Simulation summary

HSE06 run on Sc3Ga (space group Pm-3m) finished: formation energy = -0.31 eV/atom
r²SCAN+rVV10 run on MnPdPt3Zn3 (space group Pmmm) finished: formation energy = -0.65 eV/atom
r²SCAN run on tetragonal ordered Na2Cd0.5Hg0.5SnSe4 (space group P-42m, No. 111) finished: formation energy = -0.80 eV/atom
r²SCAN+D3(BJ) run on monoclinic Hf2TaSSe5 (space group Cm, No. 8) finished: formation energy = -1.37 eV/atom
RPA@r²SCAN run on monoclinic ordered Sc0.2In0.4Al0.4N (space group Cm, No. 8) finished: formation energy = -0.93 eV/atom
r²SCAN+SOC run on tetragonal Ta2Sn (space group I4/mmm, No. 139) finished: formation energy = -0.04 eV/atom
r²SCAN run on orthorhombic MgCu2SiS2Se2 (space group Fmm2, No. 42) finished: formation energy = -0.74 eV/atom
LDA run on trigonal SrRu2O6 (space group P-31m, No. 162) (remark: doubtful: it includes the strain energy of another functional's geometry) finished: formation energy = -1.87 eV/atom
PBEsol run on orthorhombic ordered In0.6Ga0.4As0.3P0.3Sb0.4 (space group C222, No. 21) (remark: doubtful: it relaxed to a cell whose proportions differ from the given one's by over 8%) finished: formation energy = -0.14 eV/atom
optB88-vdW run on hexagonal HfMoN2 (space group P-6m2, No. 187) (remark: doubtful: it includes the strain energy of another functional's geometry) finished: formation energy = -1.28 eV/atom
HSE06 run on orthorhombic W2Pt2AgAu (space group Imma, No. 74) (remark: doubtful: it includes the strain energy of another functional's geometry) finished: formation energy = -0.14 eV/atom
r²SCAN run on tetragonal Hf8Al (space group I4/mmm, No. 139) finished: formation energy = -0.06 eV/atom